compound & symmetry & functional & heat of formation [eV atom⁻¹] & experimental value \\
\hline
orthorhombic ZrFe₄Ge₂ & #58 & DFT (r2SCAN) & -0.3 & - \\
tetragonal Y₂Ni₂In & #127 & r2SCAN+rVV10 & -0.5 & - \\
Pr3CoO6 & Cmc21 & r2SCAN+U & -3.0 & - \\
orthorhombic Mn₃O₄ & #57 & DFT (r2SCAN) & -2.0 & Mn3O4 (I41/amd): formation enthalpy = -1387 kJ/mol (298 K) \\
monoclinic LiNd₂RuO₆ & #14 & r2SCAN+rVV10 & -2.7 & - \\
monoclinic Mn₂O(PO₄) & #15 & r2SCAN+U & -2.3 & - \\
orthorhombic LuFeB₄ & #55 & DFT (r2SCAN) & -0.6 & - \\
tetragonal HfZr₂N₄ & #122 & DFT (r2SCAN) & -1.8 & - \\
BaAlSiH & P3m1 & DFT (r2SCAN) & -0.5 & - \\
LiNiMnO4 & Imma & r2SCAN+U & -1.7 & - \\
rhombohedral Ti₃Nb₃Sn₂ & #155 & DFT (r2SCAN) & -0.3 & - \\
B2 TiBe & - & DFT (r2SCAN) & -0.2 & - \\
cubic VFeCoGe & #216 & DFT (r2SCAN) & -0.2 & - \\
Ti2Ta3W & P-1 & DFT (r2SCAN) & 0.0 & - \\
tetragonal CeNbO₄ & - & DFT (r2SCAN) & -3.4 & - \\
NbAuAl2 & P4/mmm & DFT (r2SCAN) & -0.3 & - \\
monoclinic LiBa₂ZnFeN₃ & #9 & DFT (r2SCAN) & -0.5 & - \\
monoclinic Sr₃Al₂As₄ & #15 & r2SCAN+rVV10 & -1.2 & - \\
MnV2O5 & Cmcm & r2SCAN+U & -2.4 & - \\
tetragonal Ni₂PtGa & #123 & DFT (r2SCAN) & -0.4 & - \\
L12 TaCo3 & Pm-3m & DFT (r2SCAN) & -0.1 & - \\
gudmundite (FeSbS) & - & r2SCAN+rVV10 & -0.3 & - \\
cubic AgBC₄N₄ & #215 & hybrid DFT (HSE06) & 0.3 & - \\
Rb2SnO2 & P212121 & DFT (r2SCAN) & -1.5 & - \\